| Compound | Symmetry | Case | Theory | Result |
|---|---|---|---|---|
| CaSbO3 | R-3 | - | DFT-HSE06 | theoretical band gap 2.60 eV |
| Sr2HfTiO6 | P4/mmm | at 2.5 GPa | DFT-HSE06 | unit-cell edge length a 4.002 Å; c-axis length 7.934 Å; density 6.503 g cm⁻³; mean nearest-neighbour distance 2.122 Å; minimum first-shell distance around Sr 2.753 Å; longest Sr–neighbour distance in the first coordination sphere 2.884 Å |